Computed values

cubic (3C) SiC layer with a thickness of 20 µm and a doping density of 5 × 10¹⁵ cm⁻³ / Quantum ESPRESSO (PBE) (remark: an upper limit) / log₁₀ of the tunnelling current density Jt at the breakdown voltage -20 A/cm²
20 µm thick 2H-BN layer with a doping concentration of 4 × 10¹⁵ cm⁻³ / VASP (PBE) (remark: an upper limit) / log₁₀ of the tunnelling current density Jt at the breakdown voltage -20 A/cm²
cubic (3C) GaN layer with a thickness of 32 µm and a doping density of 2 × 10¹⁵ cm⁻³ / Band-to-band tunnelling model with HSE06 gap and PBE momentum matrix elements (remark: an upper limit) / log₁₀ of the tunnelling current density Jt at the breakdown voltage -20 A/cm²
2H-C layer 20 µm thick doped at 4×10¹⁵ cm⁻³ / VASP (mBJ) (remark: an upper limit) / log₁₀ of the tunnelling current density Jt at the breakdown voltage -20 A/cm²
hexagonal (2H) AlGaN2 of thickness 10 µm and dopant concentration 2.9·10¹⁶ cm⁻³ / Band-to-band tunnelling model with HSE06 gap and PBE momentum matrix elements / log₁₀ of the tunnelling current density Jt at the breakdown voltage -12.9 A/cm²
1.5 µm of GeSi, doped to 1e15 cm⁻³ / band-to-band tunnelling in the simulated diode, from HSE06-matched PBE bands (remark: an upper limit) / log₁₀ of the tunnelling current density Jt at the breakdown voltage -20 A/cm²
1.5 µm of Ga4AsP3, doped to 1e15 cm⁻³ / band-to-band tunnelling in the simulated diode, from HSE06-matched PBE bands (remark: an upper limit) / log₁₀ of the tunnelling current density Jt at the breakdown voltage -20 A/cm²
GaP with a thickness of 1.6 µm and a doping concentration of 1 × 10¹⁵ cm⁻³ / band-to-band tunnelling in the simulated diode, from HSE06-matched PBE bands (remark: an upper limit) / log₁₀ of the tunnelling current density Jt at the breakdown voltage -20 A/cm²